Simulation summary

Compound, Case, Theory, Calculated band gap [eV]
molybdenum ditelluride (MoTe2), freestanding sheet, DFT (PBE), 1.01